Ti<sub>2</sub>GeSi<sub>3</sub> in No. 5, (100) surface plane, t<sub>film</sub> = 6.3 Å
functional: r²SCAN
average DOS within approximately ±0.2 eV of the Fermi level: 0.581 states/eV per atom

CsCl-type GdCd
functional: PBEsol
average DOS within approximately ±0.2 eV of the Fermi level: 1.103 states/eV per atom
⟨v<sub>F</sub>⟩: 2.974 10⁵ m/s
spin polarization near the Fermi level: 8.96 %
highest spin magnetic moment among all atomic sites: 7.192 Bohr magnetons

sodium aluminum silicide (NaAlSi) in No. 129
functional: LDA
average DOS within approximately ±0.2 eV of the Fermi level: 0.149 states/eV per atom

TiPdSi2 in P21/m, (010) surface, 5.3 Å film
functional: PBEsol
average DOS within approximately ±0.2 eV of the Fermi level: 0.644 states/eV per atom

intermetallic Ag<sub>3</sub>In, (111)-oriented film, ca. 10 Å thick, outermost silver exchanged for lithium
functional: LDA
average DOS within approximately ±0.2 eV of the Fermi level: 0.580 states/eV per atom

intermetallic CoFe in No. 221, (110) surface plane, t<sub>film</sub> = 6.0 Å
functional: PBEsol
average DOS within approximately ±0.2 eV of the Fermi level: 0.742 states/eV per atom
spin polarization near the Fermi level: -57.86 %
highest spin magnetic moment among all atomic sites: 2.812 Bohr magnetons

tantalum niobium carbide (Ta<sub>2</sub>NbC<sub>3</sub>) in No. 71, (010) surface plane, t<sub>film</sub> = 4.5 Å
functional: r²SCAN
average DOS within approximately ±0.2 eV of the Fermi level: 0.352 states/eV per atom

metallic silver in No. 225, (001) surface plane, t<sub>film</sub> = 12.2 Å
functional: PBEsol
average DOS within approximately ±0.2 eV of the Fermi level: 0.257 states/eV per atom

intermetallic Ti<sub>2</sub>Sn in No. 194, (11-20) surface plane, t<sub>film</sub> = 9.4 Å
functional: PBEsol
average DOS within approximately ±0.2 eV of the Fermi level: 0.952 states/eV per atom

iron cobalt boride (Fe<sub>3</sub>CoB<sub>2</sub>) in No. 42, (110) surface plane, t<sub>film</sub> = 3.5 Å
functional: LDA
average DOS within approximately ±0.2 eV of the Fermi level: 0.984 states/eV per atom
spin polarization near the Fermi level: -38.42 %
highest spin magnetic moment among all atomic sites: 2.166 Bohr magnetons

molybdenum iron boride (MoFe<sub>2</sub>B<sub>4</sub>) in No. 71, (001) surface plane, t<sub>film</sub> = 12.5 Å
functional: r²SCAN
average DOS within approximately ±0.2 eV of the Fermi level: 0.358 states/eV per atom
spin polarization near the Fermi level: -39.85 %
highest spin magnetic moment among all atomic sites: 2.112 Bohr magnetons

tungsten molybdenum telluride (WMoTe<sub>4</sub>) in No. 31, freestanding sheet, layer number N = 1
functional: PBE
average DOS within approximately ±0.2 eV of the Fermi level: 0.193 states/eV per atom

strontium silver silicide (SrAg<sub>2</sub>Si<sub>2</sub>) in No. 139, (100) surface plane, t<sub>film</sub> = 6.5 Å
functional: LDA
remark: doubtful
average DOS within approximately ±0.2 eV of the Fermi level: 0.371 states/eV per atom

ditantalum carbide in No. 60, (001) surface plane, t<sub>film</sub> = 10.7 Å
functional: RPBE
average DOS within approximately ±0.2 eV of the Fermi level: 0.504 states/eV per atom

intermetallic V<sub>2</sub>MnFe in No. 123, (110) surface plane, t<sub>film</sub> = 6.0 Å
functional: PBEsol
average DOS within approximately ±0.2 eV of the Fermi level: 1.022 states/eV per atom
spin polarization near the Fermi level: -29.28 %
highest spin magnetic moment among all atomic sites: 0.985 Bohr magnetons

palladium nickel silicide (PdNiSi<sub>2</sub>) in No. 31
functional: PBEsol
average DOS within approximately ±0.2 eV of the Fermi level: 0.292 states/eV per atom
Hill shear modulus: 69.43 GPa
Young's modulus (Voigt–Reuss–Hill average): 184.1 GPa
Poisson's ratio (Hill): 0.326
longitudinal sound velocity v<sub>l</sub> (polycrystalline): 6.224 km/s
v<sub>t</sub> (polycrystal): 3.165 km/s